Simulation summary

Bi3AuO6 (P2/m) by DFT-PBEsol (remark: doubtful) -> one-third of the trace of the high-frequency dielectric tensor 7.162, polarization-averaged long-wavelength refractive index 2.676
CaPbO3 (C2/m) by EV93 -> one-third of the trace of the high-frequency dielectric tensor 4.699, polarization-averaged long-wavelength refractive index 2.168
TlTeS (P1), +1.5% biaxial strain in the (001) plane by DFT-PBEsol (remark: doubtful) -> one-third of the trace of the high-frequency dielectric tensor 17.53, polarization-averaged long-wavelength refractive index 4.187
YSbS3 (P21/m) by DFT-PBEsol (remark: doubtful) -> one-third of the trace of the high-frequency dielectric tensor 11.18, polarization-averaged long-wavelength refractive index 3.344
NiPtTi2Ge2 (R3m), +2% uniaxial strain along [0001] by DFT-PBEsol (remark: doubtful) -> one-third of the trace of the high-frequency dielectric tensor 21.20, polarization-averaged long-wavelength refractive index 4.604
Lu2Al2GaN5 (R-3m) by r²SCAN+D3(BJ)-ATM -> one-third of the trace of the high-frequency dielectric tensor 7.062, polarization-averaged long-wavelength refractive index 2.657, optical birefringence (extraordinary minus ordinary) -0.054
GaAsO4 (Cmmm) by DFT-PBEsol (remark: doubtful) -> one-third of the trace of the high-frequency dielectric tensor 4.730, polarization-averaged long-wavelength refractive index 2.175
Ca2BaSiO5 (P-42m) by DFT-PBEsol -> one-third of the trace of the high-frequency dielectric tensor 3.509, polarization-averaged long-wavelength refractive index 1.873, optical birefringence (extraordinary minus ordinary) 0.003
AuKRbAs (P21/m) by SG4 (remark: doubtful) -> one-third of the trace of the high-frequency dielectric tensor 7.177, polarization-averaged long-wavelength refractive index 2.679
AuAg3C4N4S4 (Pm) by DFT-r2SCAN -> one-third of the trace of the high-frequency dielectric tensor 3.957, polarization-averaged long-wavelength refractive index 1.989
Be2Si2Bi3Sb (C2) by DFT-r2SCAN (remark: doubtful) -> one-third of the trace of the high-frequency dielectric tensor 15.53, polarization-averaged long-wavelength refractive index 3.940
Lu3LaS4F4 (Imm2) by DFT-PBEsol -> one-third of the trace of the high-frequency dielectric tensor 6.007, polarization-averaged long-wavelength refractive index 2.451
SrCs2Cl4 (I4/mmm) by DFT-PBEsol -> one-third of the trace of the high-frequency dielectric tensor 2.532, polarization-averaged long-wavelength refractive index 1.591, optical birefringence (extraordinary minus ordinary) 0.017
TiZrN2O (Fmm2) by r²SCAN+D3(BJ)-ATM -> one-third of the trace of the high-frequency dielectric tensor 6.458, polarization-averaged long-wavelength refractive index 2.541
WCaBa2O6 (C2/m), -1% uniaxial strain along [001] by DFT-PBEsol -> one-third of the trace of the high-frequency dielectric tensor 4.589, polarization-averaged long-wavelength refractive index 2.142
AuLaO2 (R-3m) by DFT (LDA) -> one-third of the trace of the high-frequency dielectric tensor 5.128, polarization-averaged long-wavelength refractive index 2.265, optical birefringence (extraordinary minus ordinary) -0.011
Pb2AcNaSeS3 (Immm) by DFT-r2SCAN (remark: doubtful) -> one-third of the trace of the high-frequency dielectric tensor 9.015, polarization-averaged long-wavelength refractive index 3.002
BaLiSF (P4/nmm) by HLE16 -> one-third of the trace of the high-frequency dielectric tensor 3.228, polarization-averaged long-wavelength refractive index 1.797, optical birefringence (extraordinary minus ordinary) -0.087
Ag2Rb3I5 (Immm) by DFT-PBEsol -> one-third of the trace of the high-frequency dielectric tensor 4.152, polarization-averaged long-wavelength refractive index 2.038
AgCNS (C2/c), +4.5% shear strain between [010] and [100] by GAM -> one-third of the trace of the high-frequency dielectric tensor 4.327, polarization-averaged long-wavelength refractive index 2.080
NaInSe2 (P-3m1), -3% biaxial strain in the (0001) plane by DFT-PBEsol (remark: doubtful) -> one-third of the trace of the high-frequency dielectric tensor 7.665, polarization-averaged long-wavelength refractive index 2.769
InAl2Ga2As5 (Imm2) by DFT-PBEsol (remark: doubtful) -> one-third of the trace of the high-frequency dielectric tensor 12.12, polarization-averaged long-wavelength refractive index 3.482
MgCd5S4Te2 (Pmm2) by DFT-PBEsol (remark: doubtful) -> one-third of the trace of the high-frequency dielectric tensor 6.888, polarization-averaged long-wavelength refractive index 2.624
GeInSbSe (P3m1) by EV93 (remark: doubtful) -> one-third of the trace of the high-frequency dielectric tensor 10.84, polarization-averaged long-wavelength refractive index 3.292